DFT results

crystal  space group  method  remark  formation energy from the elements [eV/atom]
tetragonal Ca2LaY  P4mm  DFT (LDA)  -  0.05
tetragonal Pt2GaSi  P4/mmm  DFT (LDA)  doubtful: it includes the strain energy of another functional's geometry  -0.42
rhombohedral ZnSiN2  R3m  DFT-PBEsol  -  -0.60
cubic Y2PtCd  Fm-3m  DFT-HSE06  doubtful: it includes the strain energy of another functional's geometry  -0.83
rhombohedral Pb3MgS2Se2  R-3m  MACE-MPA-0 (machine-learned potential)  -  -0.71
trigonal Cs2BaMnBr6  P-3m1  DFT-r2SCAN  -  -2.04
CsAg2F3  Immm  DFT-PBEsol  -  -1.45
tetragonal BaHf2As2  I4/mmm  DFT-HSE06  -  -0.93
triclinic Mg3Hf4Zr2N3  P-1  DFT (LDA)  doubtful: it includes the strain energy of another functional's geometry  -1.18
orthorhombic BaYPt2  Amm2  PET-MAD-S 1.6 (machine-learned potential)  -  -0.98
cubic CdRhNiIn  F-43m  RPA@r2SCAN  -  -0.24
orthorhombic MgIr3  Imm2  MS-B86bl  -  -0.21
cubic TiPdNiSi  F-43m  OFR2  -  -0.55
Heusler Co2FeSn  Fm-3m  RPA@PBEsol  doubtful: it includes the strain energy of another functional's geometry  -0.08
hexagonal MoVSe4  P-6m2  mBEEF  doubtful: it includes the strain energy of another functional's geometry  -0.66
orthorhombic ordered InAs0.4Sb0.6  Imm2  DFT-PBEsol  -  -0.11